Formula, Symmetry, System, Theory, Remark, Result
a Ga dangling bond (backed by three N) near the interface of Si3N4 on GaN(1-100), -, 0.6 Å into the GaN from interface 1, HISS, one site in one model; one charge is only metastable; the same calculation in HSE06 failed its lab check on Si and SiC, (0/-1) charge transition level above the VBM of GaN 4.19 eV
HfZrO4, Pc, "interstitial N, net spin 0 μB at charge +5 and 1 μB at charge +4, in a metastable form at charge +5", DFT-r2SCAN, one charge is never the lowest (negative U); an unsure charge correction; one charge would lose its carrier to a band; a lower structure may be missing; the host also self-traps holes; such energies were too low in their lab check, vertical optical transition energy for hole ionization at q = +5 1.05 eV
diamond-cubic germanium, -, "nearest-neighbor v_{Ge}–Ga_{Ge} pair, at the measured lattice, charge -2, spin 1/2, about Cs symmetry, nucleus: Ge with 4 Ge at 2.45 to 2.52 Å, 2.52 Å from the atom with the most spin, mean of 2 alike", PBEsol on HSE06 geometries, probably depends on the cell's size; sensitive to the k-mesh, Voronoi spin population of the atom 0.048 electrons
a-In–Ga–Zn–O with cation ratio In:Ga:Zn = 1:1:4, -, "O atom (bonded to 1 In, 1 Ga and 1 Zn; 1.70 Å from the defect) at interstitial H (charge -1; as a hydroxyl; nearest metals Zn at 2.4 Å, Ga at 2.6 Å, Zn at 2.6 Å, Ga at 2.7 Å and Zn at 2.8 Å)", DFT-r2SCAN, "not checked against measurements; a learned potential made the glass; the structure isn't a minimum in HSE06; it may ionize in a larger cell; metals trap two of the electrons, and in HSE06 such forms are almost never as stable as charge +1; includes a lasting rearrangement of the glass; without the cell's charged background, about 0.2 eV higher per unit of positive charge; with the core hole its sign may differ", "initial-state O 1s core-level binding energy shift relative to the O average in the defect-free film -0.27 eV; initial-state contribution to the O 1s binding energy shift, referenced to the same atom with no defect present 0.09 eV"